Computed values

According to HSE12s, LaZrC (space group Pmmn) has a density of states within about 0.2 eV of the Fermi level of 0.790 states/eV per atom. According to DFT-r2SCAN, Sc3ZnAl3Ge2 (space group P-62m) has a phonon-limited resistivity at 300 K of 42.3 μΩ cm. According to DFT-PBEsol, Ca2PtO4 (space group Imma) has a bulk modulus of 116 GPa. According to OFR2, AgAsSe (space group P-3m1) has a density of states within about 0.2 eV of the Fermi level of 0.387 states/eV per atom. According to r2SCAN+rVV10, Hf3TeS2H3Br3 (space group Cm) has an energy of formation of -1.35 eV/atom. According to DFT (LDA), ZrGe (space group P63/mmc) has an energy of formation of -0.63 eV/atom. According to DFT (LDA), RbInO2 (space group R-3m) (-1.5% uniaxial strain along [0001]) has an energy relative to the unstrained cell of 1.819 meV/atom and a uniaxial stress, positive in tension of -2.579 GPa. At the DFT-r2SCAN level, MgHg2ZnTe4 (space group P-4m2) (keeping the CdHg2ZnTe4 lattice) shows a lowest optical phonon at the zone centre (negative if imaginary) of 23.10 cm⁻¹. At the DFT-r2SCAN level, HfTi2Ru (space group P4/mmm) shows a density of 9.210 g/cm³, a mean distance to the nearest neighbour of 2.736 Å, a lattice constant a of 3.099 Å, a lattice constant c of 7.045 Å and a mean distance from the Hf site to its 12 nearest neighbours of 3.023 Å. According to optB88-vdW, ZrBiSe (space group Immm) (on the lattice of ZrSbSe) has a density of states within about 0.2 eV of the Fermi level of 0.213 states/eV per atom. At the PBEsol+DMFT level, TiNi2Si2 (space group Fmmm) shows a largest lasting moment of a d shell in the paramagnet of 0.166 μB, a largest instantaneous moment of a d shell of 1.634 μB and a mass enhancement of the quasiparticles of 1.226. According to BEEF-vdW, V2Ni3 (space group I4/mmm) has a lowest optical phonon at the zone centre (negative if imaginary) of 121.1 cm⁻¹.